When SiH adsorbed on Ru(0001) is calculated with optB88-vdW//rev-vdW-DF2 (remark: the same calculation in rev-vdW-DF2 missed its lab check), the formation energy w.r.t. SiH4(g) + H2(g) is -1.51 eV.
We ran optB88-vdW//rev-vdW-DF2 on CH3CO adsorbed on Ni(111) (remark: the same calculation in rev-vdW-DF2 missed its lab check) and found that its energy of formation from CH4(g), H2O(g) and H2(g) is 1.65 eV.
We ran r2SCAN+rVV10//rev-vdW-DF2 on the cyclic fragment cyclo[C(CH2CH3)(SiH2)CHCHCHCH] on the Si-terminated IrSi(011) slab (cell axes b < a < c) (remark: the same calculation in rev-vdW-DF2 missed its lab check) and found that its energy of formation from CH4(g), SiH4(g) and H2(g) is 4.82 eV.
We ran rev-vdW-DF2 on adsorbed BH on Mo(110) with preadsorbed O at 8.0 atoms/nm² (slab cell with a surface area of 1.12 nm²) (remark: this method missed its lab check on clean surfaces) and found that its formation energy w.r.t. BH3(g) + H2(g) is -1.22 eV and its ΔE_ads relative to the clean surface (positive = weaker adsorption) is 0.43 eV.
When O at an interstitial site in amorphous In-Ga-Zn oxide (In:Ga:Zn = 1:1:2 at. ratio) (at a site where it rests at charge 0 as a peroxide ion, with O bonded to Ga at 1.89 Å, Ga at 1.97 Å, and O bonded to Zn at 2.10 Å, In at 2.14 Å, Fermi level at the conduction band minimum, against ½O2) is calculated with HSE06 (remark: a learned potential made the glass; not checked against measurements, and a related check on crystals missed; one site in one model), the E^f (q = 0) is 1.07 eV.
We ran HSE06 (relaxed in HSE06) on interstitial O in a-InGaZnO4 at a reduced density of 4.75 g/cm³ (at a site where it rests at charge 0 as a peroxide ion, with O bonded to Ga at 1.94 Å, Zn at 2.21 Å, and O bonded to Ga at 2.05 Å, In at 2.21 Å, Fermi level at the conduction band minimum, against ½O2) (remark: a learned potential made the glass; not checked against measurements, and a related check on crystals missed; one site in one model) and found that its E^f (q = 0) is 0.80 eV.
When an H interstitial near where Al2O3 meets the (0001) face of Al0.25Ga0.75N (1.2 Å into the amorphous Al2O3 from interface 1, the Ga face, (0001), of Al0.25Ga0.75N against Al2O3, bonded to 1 O at charge +1, bonded to 1 Al at charge -1, Fermi level at the VBM of Al0.25Ga0.75N, against H2 molecules) is calculated with HISS (remark: one site in one model; not checked against measurements), the defect formation energy E_f for q = +1 is -2.83 eV.
We ran r2SCAN+rVV10//rev-vdW-DF2 on SiClF on Si-terminated NiSi2(111) (remark: the same calculation in rev-vdW-DF2 missed its lab check) and found that its formation energy w.r.t. HF(g) + SiH4(g) + HCl(g) + H2(g) is -2.27 eV.